Crystal & Space group & System & Functional & Result & experiment \\
\hline
orthorhombic CoNiSi$_{2}$ & Pmn2$_{1}$, No. 31 & - & DFT (PBEsol) & theoretical band gap 0.00 eV & - \\
orthorhombic NiCu$_{2}$Al & Cmmm, No. 65 & +3% isotropic strain within the (010) plane & DFT (PBE) & lattice constant a 5.237 Å; lattice constant b 6.736 Å; lattice constant c 2.797 Å; density 7.160 g/cm³; mean distance to the nearest neighbour 2.551 Å; shortest distance from Al to its first shell of neighbours 2.551 Å & - \\
cubic WTeO$_{6}$ & Fm$\bar{3}$m, No. 225 & - & DFT (PBEsol) & formation energy -1.49 eV per atom & - \\
InGaSeTe & R3m & +3% biaxial strain in the (0001) plane, other dimensions held & PBE+D3(BJ) & lowest optical phonon at the zone centre (negative if imaginary) 39.72 cm⁻¹ & - \\
monoclinic ordered Ge$_{0.5}$Si$_{2.5}$N$_{4}$ & Pm, No. 6 & sheared by +3.38% between the [001] and [010] axes & DFT (PBE) & theoretical band gap 3.92 eV & - \\
Ni6MoSi6 & P6/mmm & +2.4% biaxial strain in the (0001) plane & DFT (PBE) & lowest optical phonon at the zone centre (negative if imaginary) -80.49 cm⁻¹ & - \\
tetragonal Cs$_{2}$AgPBr$_{6}$ & P4/mmm, No. 123 & in the unit cell of Cs$_{2}$AuPBr$_{6}$ & r2SCAN meta-GGA & mean distance to the nearest neighbour 2.840 Å; mean distance from the Ag site to its 4 nearest neighbours 2.640 Å & - \\
cubic WIr$_{2}$Al & Fm$\bar{3}$m, No. 225 & - & DFT (PBEsol) & formation energy -0.10 eV per atom & - \\
orthorhombic Fe$_{6}$Co$_{5}$Ni & Cmmm, No. 65 & - & PET-OMat-S (machine-learned potential) & lowest optical phonon at the zone centre (negative if imaginary) 105.5 cm⁻¹ & - \\
BaAl2SnO6 & R3 & - & DFT (PBEsol) & mean electron effective mass 0.30 electron masses & - \\
tetragonal Zr$_{2}$SiN$_{4}$ & I$\bar{4}$2d, No. 122 & - & PET-OMAD-S+D3(BJ) (machine-learned potential) & formation energy -1.51 eV per atom & - \\
rhombohedral AuAl & R$\bar{3}$m, No. 166 & - & DFT (PBE) & theoretical band gap 0.00 eV & AuAl (phase not stated): band gap = 0 eV (metallic, no gap) \\